First-principles data

compound & space group & case & theory & remark & result \\
\hline
La$_{3}$Ag$_{4}$Sn$_{2}$Ge$_{2}$ (1 1 0) & No. 12 & 19.4 Å film & DFT-r2SCAN & - & D(E) averaged from about 0.2 eV below to about 0.2 eV above E$_{F}$ 0.421 states/eV per atom \\
Rb$_{3}$O$_{4}$F (1 0 0) & No. 139 & 10.1 Å film & HSEsol & - & D(E) averaged from about 0.2 eV below to about 0.2 eV above E$_{F}$ 0.462 states/eV per atom \\
SrLa2 & P-3m1 & (10-11) surface, 12.4 Å film & DFT-PBEsol & - & D(E) averaged from about 0.2 eV below to about 0.2 eV above E$_{F}$ 1.608 states/eV per atom \\
InSn$_{3}$Bi (0 0 1) & No. 11 & 8.7 Å film & HSE12s+SOC & - & D(E) averaged from about 0.2 eV below to about 0.2 eV above E$_{F}$ 0.533 states/eV per atom \\
CaZnAl & No. 44 & - & DFT-HSE06 & - & D(E) averaged from about 0.2 eV below to about 0.2 eV above E$_{F}$ 0.318 states/eV per atom \\
Zr$_{3}$Ti$_{2}$TaN$_{6}$ (0 1 0) & No. 12 & 9.4 Å film & DFT-PBEsol & - & D(E) averaged from about 0.2 eV below to about 0.2 eV above E$_{F}$ 0.424 states/eV per atom \\
Ir3Ga2Al & P4/mmm & (110) surface, 8.5 Å film & DFT-HSE06 & doubtful & D(E) averaged from about 0.2 eV below to about 0.2 eV above E$_{F}$ 0.352 states/eV per atom \\
tetragonal cerium dicarbide (1 1 0) & - & 10.5 Å film & r²SCAN+D4 & doubtful: the average over energy may be far from the value at the Fermi level itself, and can even change the other way & D(E) averaged from about 0.2 eV below to about 0.2 eV above E$_{F}$ 1.711 states/eV per atom \\
In3AsS2 & Immm & - & DFT-HSE06 & - & D(E) averaged from about 0.2 eV below to about 0.2 eV above E$_{F}$ 0.227 states/eV per atom \\
Ca$_{3}$RhCu (1 0 0) & No. 59 & 12.6 Å film & DFT-PBEsol & doubtful & D(E) averaged from about 0.2 eV below to about 0.2 eV above E$_{F}$ 0.592 states/eV per atom \\
Sc$_{4}$PdCu$_{2}$Ga (10$\bar{1}$0) & No. 166 & 6.6 Å film & HISS & - & D(E) averaged from about 0.2 eV below to about 0.2 eV above E$_{F}$ 0.466 states/eV per atom \\
Zr$_{3}$MnAl$_{3}$Si$_{2}$ (10$\bar{1}$0) & No. 189 & 17.0 Å film & DFT-r2SCAN & - & D(E) averaged from about 0.2 eV below to about 0.2 eV above E$_{F}$ 0.421 states/eV per atom \\
Ta4AlSi & I422 & (100) surface, 6.2 Å film & DFT-PBEsol & - & D(E) averaged from about 0.2 eV below to about 0.2 eV above E$_{F}$ 1.154 states/eV per atom \\
TaW$_{2}$Mo$_{8}$ (1 1 0) & No. 12 & 12.4 Å film & DFT-r2SCAN & - & D(E) averaged from about 0.2 eV below to about 0.2 eV above E$_{F}$ 0.684 states/eV per atom \\
HfTaS2Se2 & C2/m & sheet, 2 layers & r²SCAN+rVV10+SOC & - & D(E) averaged from about 0.2 eV below to about 0.2 eV above E$_{F}$ 0.393 states/eV per atom \\
CaCu9Cd2 & - & (100) film, about 8 Å thick & DFT-r2SCAN & doubtful & D(E) averaged from about 0.2 eV below to about 0.2 eV above E$_{F}$ 0.342 states/eV per atom \\
Sr2TaO4 & I4/mmm & (100) surface, 10.0 Å film & DFT-r2SCAN & - & D(E) averaged from about 0.2 eV below to about 0.2 eV above E$_{F}$ 0.342 states/eV per atom \\
MgRh$_{4}$Se$_{8}$ (0 0 1) & No. 216 & 15.6 Å film & DFT (LDA) & - & D(E) averaged from about 0.2 eV below to about 0.2 eV above E$_{F}$ 0.617 states/eV per atom \\
Au1 Ba2 N2 & C2/c, no. 15 & - & DFT-r2SCAN & - & D(E) averaged from about 0.2 eV below to about 0.2 eV above E$_{F}$ 0.588 states/eV per atom \\
ZrIrP (10$\bar{1}$0) & No. 189 & 5.5 Å film & r²SCAN+SOC & - & D(E) averaged from about 0.2 eV below to about 0.2 eV above E$_{F}$ 0.676 states/eV per atom \\
TaNb7 & I4/mmm & (100) surface, 9.2 Å film & DFT-PBEsol & - & D(E) averaged from about 0.2 eV below to about 0.2 eV above E$_{F}$ 1.290 states/eV per atom \\
Mg$_{2}$ScSn$_{3}$ (1 0 0) & No. 65 & 6.7 Å film & DFT-HSE06 & doubtful & D(E) averaged from about 0.2 eV below to about 0.2 eV above E$_{F}$ 0.503 states/eV per atom \\
Cu$_{2}$Sb$_{2}$Se$_{5}$ & No. 12 & - & rVV10 & - & D(E) averaged from about 0.2 eV below to about 0.2 eV above E$_{F}$ 0.593 states/eV per atom; G$_{VRH}$ 8.59 GPa; VRH-averaged elastic modulus E 23.73 GPa; Hill-averaged Poisson ratio 0.380 \\
Pt$_{7}$Pd$_{2}$ (0001) & No. 162 & 13.5 Å film & DFT-PBEsol & - & D(E) averaged from about 0.2 eV below to about 0.2 eV above E$_{F}$ 2.073 states/eV per atom \\